When LuNi<sub>4</sub>Au (space group F-43m) is calculated with r²SCAN, the wavenumber of the lowest-lying optical phonon at the Brillouin zone centre (negative if imaginary) is 109.4 cm⁻¹.

We ran HSE on ordered MgAl<sub>0.25</sub>Ga<sub>0.75</sub>AsO (space group P1) and found that its volume is 16.8 Å3/atom.

When ordered In<sub>0.5</sub>Ga<sub>0.5</sub>P (space group P3m1) is calculated with SevenNet-0+D3(BJ) (machine-learned potential), the volume is 22.7 Å3/atom.

We ran r²SCAN on VAgZn<sub>2</sub> (space group P4/mmm) (in the VAgAl<sub>2</sub> lattice) and found that its calculated band gap is 0.00 eV.

We ran Stillinger-Weber (force field) on Cd<sub>2</sub>Zn<sub>4</sub>S<sub>3</sub>Se<sub>3</sub> (space group P3m1) ((10-10) plane strained biaxially by +1%) and found that its volume is 23.1 Å3/atom.

We ran GGA-PBEsol on TiNbSnC (space group P6<sub>3</sub>mc) and found that its elastic stiffness c33 is 290.1 GPa, its elastic stiffness c44 is 111.3 GPa, its VRH Poisson's ratio is 0.270, its isotropic aggregate V<sub>P</sub> is 6.169 km s⁻¹, its S-wave velocity of the polycrystalline material is 3.461 km s⁻¹ and its θ<sub>D</sub> from the mean sound velocity is 465.7 K.

When MgWS<sub>4</sub> (space group C2/c) is calculated with r²SCAN (remark: doubtful), the hole effective mass (harmonic mean over directions) is 0.445 m₀.

We ran PET-OMAD-S (machine-learned potential) on ZnTiN2 (space group I-42d) (remark: without LO-TO splitting) and found that its ω<sub>max</sub>(Γ) is 755 cm⁻¹.

We ran HSE on HfTa<sub>2</sub>VC<sub>2</sub> (space group Pm) and found that its DOS near E<sub>F</sub> (about ±0.2 eV) is 0.425 states/eV per atom.

When TaVSn (space group Imma) is calculated with r2SCAN+SOC, the formation enthalpy is 0.12 eV atom⁻¹.

When ordered Ga<sub>0.4</sub>Al<sub>0.6</sub>N (space group Imm2) (10 GPa) is calculated with GGA-PBEsol, the wavenumber of the lowest-lying optical phonon at the Brillouin zone centre (negative if imaginary) is 129.9 cm⁻¹, the orientation-averaged phonon thermal conductivity at 300 K is 120.1 W m⁻¹ K⁻¹ and the isotopically pure lattice thermal conductivity κ<sub>pure</sub> at 300 K, averaged over x, y and z is 127.7 W m⁻¹ K⁻¹.

We ran HISS on MgHf<sub>3</sub>As<sub>4</sub> (space group Pm-3m) and found that its volume is 19.7 Å3/atom.